{"compound": "PbSn3O8", "space_group": "P3221", "method": "r2SCAN", "volume [A^3/atom]": 16.6}
{"compound": "Mg₅Zn₆", "space_group": "Cmmm, No. 65", "method": "r2SCAN", "volume [A^3/atom]": 17.4}
{"compound": "BiMg2VO6", "space_group": "Cmcm", "method": "r2SCAN+rVV10", "volume [A^3/atom]": 13.1}
{"compound": "Tb₅SnTe₅", "space_group": "Cm, No. 8", "method": "r2SCAN+rVV10", "volume [A^3/atom]": 31.8}
{"compound": "TlSc3N2", "space_group": "P63/mmc", "method": "r2SCAN", "volume [A^3/atom]": 15.2}
{"compound": "TiSeCl", "space_group": "Pnma, No. 62", "method": "r2SCAN+D4", "volume [A^3/atom]": 22.2}
{"compound": "YAlS3", "space_group": "Ama2", "method": "r2SCAN", "volume [A^3/atom]": 26.5}
{"compound": "CrGeO₄", "space_group": "Cmmm, No. 65", "method": "r2SCAN", "volume [A^3/atom]": 9.4}